r2SCAN meta-GGA run on orthorhombic intermetallic KAg3Al2 in Cmcm, (310) facet finished: surface formation energy = 0.75 J m⁻²